| Formula | Space group | Case | Theory | Remark | Result |
|---|---|---|---|---|---|
| amorphous Ga-Zn oxide (Ga:Zn = 1:1) | - | O atom (bonded to 2 Ga and 2 Zn at 1.89 to 2.28 Å) (the higher in coupling of 2 such), defect-free, quenched sample 4 | r2SCAN with semicore states | such values missed their lab check; a learned potential made the glass | ¹⁷O quadrupolar coupling constant C_Q 4.08 MHz |
| reconstructed OH-terminated amorphous Al<sub>2</sub>O<sub>3</sub> surface with 0.9 HCl/nm² added | - | recoil ejection of Cl from the surface, kick along the outward normal to the Cl atom, which has 1 Cl-Al bond to the surface and lies 0.34 Å below the highest atom, 1.11 nm² cell at 0 K | PBEsol on r2SCAN geometries | not checked against measurements; a learned potential made the glass | unrelaxed removal energy of neutral Cl (all atoms fixed) 5.51 eV |
| AlSc | #221 | interstitial He (He<sub>i</sub>) diffusion | r2SCAN + harmonic transition-state theory | not checked against measurements; most of the impurity would be trapped at vacancies, so a measured diffusivity would be lower | log10 of the diffusion coefficient in m²/s at 100 °C -11.5; log10 of the diffusion coefficient in m²/s at 400 °C -9.1; log10 of the diffusion coefficient in m²/s at 800 °C -8.0; Arrhenius activation energy E<sub>a</sub> of diffusion at 400 °C 0.40 eV; log10 of the diffusion pre-exponential factor D<sub>0</sub> (m²/s) at 400 °C -6.1 |
| interstitial H in amorphous Sn-Zn oxide (Sn:Zn = 1:2) | - | 154-atom sample no. 6 | r2SCAN + transition-state theory | a learned potential made the glass; not checked against measurements | kinetic isotope effect for diffusion, D<sub>H</sub>/D<sub>D</sub>, at 100 °C 3.0; kinetic isotope effect for diffusion, D<sub>H</sub>/D<sub>D</sub>, at 200 °C 2.3; kinetic isotope effect for diffusion, D<sub>H</sub>/D<sub>D</sub>, at 300 °C 2.0; kinetic isotope effect for diffusion, D<sub>H</sub>/D<sub>D</sub>, at 400 °C 1.8 |
| antipolar o-ZrO<sub>2</sub> (Pbca) with 6.25% Nd cation substitution compensated by 1.56% vacancies on the O sublattice | - | clamped to the polar phase's (001) plane at 0% biaxial strain, in its own lowest orientation, one quasi-random Zr30Nd2O63 cell | LDA | not checked against measurements | minimum pseudocubic lattice parameter 5.039 Å; median of the three pseudocubic lattice parameters 5.056 Å; largest of the three pseudocubic cell lengths 5.234 Å |
| amorphous-phase Ga<sub>2</sub>O<sub>3</sub> | - | Ga atom (bonded to 4 O; 3.66 Å from the defect) at an O vacancy (charge +2; the missing O was bonded to 2 Ga; nearest metals Ga at 2.5 Å, Ga at 2.9 Å, Ga at 3.2 Å, Ga at 3.4 Å and Ga at 3.6 Å) | LAK on r2SCAN geometries | such values missed their lab check; a learned potential made the glass; includes a lasting rearrangement of the glass | ⁷¹Ga QCC (C_Q) 14.8 MHz |
| a Ga dangling bond (backed by three As) near the interface of Al2O3 on In0.5Ga0.5As(110) | - | 1.2 Å into the In0.5Ga0.5As from interface 1, the upper (110) face of In0.5Ga0.5As against Al2O3, total charge +1, reaction: Ga-H + H in a bond of the channel → bare Ga + H2 | r2SCAN | one path at one site in one model; the bonds that change differ from those named; not checked against measurements | back-reaction barrier, E<sub>b</sub>,rev 1.23 eV |
| GaN | - | N interstitial paired with a Fe-for-Ga substitution (N<sub>i</sub>–Fe<sub>Ga</sub>), net spin 3 μB at charge +1 and 4 μB at charge 0, in a metastable form at charge +1 | r2SCAN | may be a broken-symmetry spin state; such values missed their lab check | 0 K emission peak width (FWHM) for capture of a CBM electron by the +1 charge state 0.42 eV |
| interstitial N atom in the vicinity of the SiO<sub>2</sub>/Si<sub>3</sub>N<sub>4</sub> interface | - | 1.3 Å into the amorphous Si3N4 from interface 1, bonded to 1 N + 1 Si at charge +1, bonded to 1 N + 2 Si at charge -1 | r2SCAN | one site in one model; shallow levels aren't counted | thermodynamically stable charge state with E<sub>F</sub> at the valence band maximum of amorphous Si<sub>3</sub>N<sub>4</sub> 1 e; stable defect charge for the Fermi level at the bottom of the conduction band of amorphous Si<sub>3</sub>N<sub>4</sub> -1 e |
| wurtzite ZnO | P63mc | S on O's site next to a vacancy of O, charge 0, Cs symmetry, local vibrational mode: the highest of 3, in a phonon gap | HSE06 at r2SCAN's lattice | its lab check passed, but had no case like this | ν<sub>harm</sub> 361 cm^-1 |
| ZnGaInO<sub>4</sub> | #10 | Zn antisite on the Ga site paired with a Hf-for-In substitution (ZnGa–HfIn), Ga and Zn ordered in rows, charge +1, spin 1/2, on the In site with 6 O at a mean 2.19 Å, about Cs symmetry | DD-PBE0 on HSE06 geometries | - | total gallium spin population -0.01 electrons; total hafnium spin population 0.00 electrons; total indium spin population 0.00 electrons; total oxygen spin population 1.01 electrons; total zinc spin population 0.00 electrons |
| MoP | #187 | Au diffusion by exchange with a vacancy, on Mo's site, paired with a vacancy of Mo | optB86b-vdW on r2SCAN geometries | not checked against measurements; a structure wasn't relaxed in its final electronic state | vacancy–solute binding energy, positive for attraction 0.31 eV |
| anatase (TiO<sub>2</sub>) | - | vanadium-for-Ti substitution, net spin 0 μB at charge +1 and 1 μB at charge 0 | HSE06 | - | configuration-coordinate difference ΔQ between the q = +1 and q = 0 equilibrium geometries 2.07 amu^½ Å; largest shift in atomic position between the relaxed +1 and 0 charge states 0.16 Å |
| 3C-SiC | F-43m | F on C's site, charge +2, 1 unpaired electron, no free-carrier scattering, 1e20 defects/cm³ | PBEsol (partly with r2SCAN force constants) + T-matrix and Boltzmann transport | the same calculation in r2SCAN missed its lab check on dopants that give free carriers; the defect's scattering is probably a little low; leaves out scattering by the defect's spin or reorientation; may not be converged in the phonon mesh; from a small supercell, whose images affect the defect strongly; rough, as an atom is too loosely held to be harmonic | reduction in lattice thermal conductivity at 300 K 62 %; Δ(1/κ) at 300 K 3.4 m K/kW |
| GaAs | - | As vacancy paired with a Zn-for-Ga substitution (VAs–ZnGa), charge +1, spin 1/2, about Cs symmetry, nucleus: Ga with 3 As at 2.40 to 2.41 Å, 4.24 Å from the atom with the most spin, mean of 2 alike | PBEsol on HSE06 geometries | this charge is never the stable one | Voronoi atomic spin population ρ 0.104 electrons |
| tetragonal (P42/nmc) ZrO2 with Al on 12.5% of the cation sites and compensating vacancies on 3.12% of the O sites | - | clamped to the polar phase's (111) plane at +2% biaxial strain, in its own lowest orientation, one quasi-random Zr28Al4O62 cell | PBEsol | the same calculation in r2SCAN+rVV10 missed its lab check; the polar phase is strongly distorted; the tetragonal cell is distorted, and is tetragonal only on average | total energy difference with respect to the Pca2_1 ferroelectric film -16.8 meV per formula unit |
| SiH3(NMe2) adsorbed on α-quartz SiO2(10-10) with 7.6 vicinal silanols per nm² | - | coverage 0.76 per nm², intact | r2SCAN+rVV10 | - | adsorption-induced deformation energy of the surface 0.32 eV; adsorbate strain energy (distortion/interaction analysis) 0.06 eV; interaction energy between the deformed adsorbate and the deformed surface -1.14 eV; nonlocal dispersion component of E<sub>ads</sub> -0.28 eV |
| Mo | Im-3m | O-S pair (interstitial O and S on Mo's site), 108-site supercell, 2.39 Å apart, sharing no host neighbours, O beside 5 Mo | r2SCAN | - | relaxation volume change ΔV<sub>rel</sub> on pairing 0.3 Å³; maximum displacement d<sub>max</sub> of the host atoms 0.22 Å; QTAIM atomic charge q(O) -1.20 e; d<sub>min</sub>(O-Mo) 1.99 Å; QTAIM atomic charge q(S) -0.97 e; d<sub>min</sub>(S-Mo) 2.34 Å |
| V/1H-MoTe<sub>2</sub> monolayer with one upper-face Te monovacancy (one V atom, no substrate) | - | at the transition state for passing through | r2SCAN+rVV10 | the top is a crossing of two electronic states | out-of-plane position relative to the sheet centre plane -3.18 Å; Bader effective charge of V, positive for electron loss 0.88 e; V magnetic moment (Hirshfeld) 3.15 μB; net magnetic moment (spin) 3 μB; d<sub>min</sub>(V–Te) 2.65 Å; d<sub>min</sub>(V–Mo) 3.09 Å |
| C | #227 | N substitutional paired with a Ge substitutional (NC–GeC), charge 0, spin 1/2, about Cs symmetry, nucleus: C with 4 C at 1.53 to 1.55 Å, 2.35 Å from the atom with the most spin | PBEsol on HSE06 geometries | - | ¹³C Fermi contact term a 21.3 MHz; dipolar ¹³C hyperfine coupling constant T (A∥ = a<sub>iso</sub> + 2T) 1.68 MHz; Voronoi atomic spin population ρ 0.018 electrons |
| the aqueous cleavage of the Ga-P bond of GaCl2(H2O)-PH2 (a cluster model of GaP) by HCl | - | 3 further explicit waters, etchant at 1 mol/L, its parts already together, a path on which the metal first binds the new group | ωB97M-V/SMD//B3LYP-D4 | this method missed its lab check; the vibrations don't confirm a saddle; includes the metal's uptake of water; the metal may hold too few waters | ΔG of TS2 vs. separated reactants (Ga–Cl formation, 25 °C) 13.4 kJ mol⁻¹ |
| Sr-doped polar orthorhombic HfO<sub>2</sub> (Pca2₁) with Sr on 6.25% of cation sites and charge-compensating vacancies on 3.12% of O sites | - | (001) film at +2% biaxial strain, one quasi-random Hf30Sr2O62 cell, lowest unconstrained path found for polarization reversal in 32 formula units | r2SCAN+rVV10 | not checked against measurements; the path passes a structure below both polar states | ferroelectric switching energy barrier 29.7 meV per formula unit |
| Si | - | Cl interstitial defect paired with a Bi substitutional (Cl<sub>i</sub>–Bi<sub>Si</sub>), net spin 0 μB at charge +2 and 1 μB at charge +1 | HISS | one charge is never the lowest (negative U); the pair isn't bound at some charges; this method missed its lab check | transition level ε(+2/+1) measured from the VBM 0.94 eV; transition level ε(+2/+1) measured down from the CBM 0.48 eV |
| bare (110) face of In<sub>0.5</sub>Ga<sub>0.5</sub>As | - | surface As atom (bonded to Ga and As, and to Cl of the adsorbate; 0.1 Å above the adsorbate-free surface's top heavy atom) beside reacted ClF3 (split into Cl (on As and In), F (on Ga), F (on In) and F (on Ga and In)), coverage 0.69 per nm² | PBEsol ΔSCF on r2SCAN+rVV10 geometries | its lab check passed, but had no case like this; the alloy is an ordered stand-in; its calibration, in a metal, may not carry over; other products may be lower; less sure, as electrons probably drifted into a level that the hole pulls down | As 3d5/2 binding energy (referenced to the vacuum level of the adsorbate-free surface, calibrated to one measured line) 46.81 eV |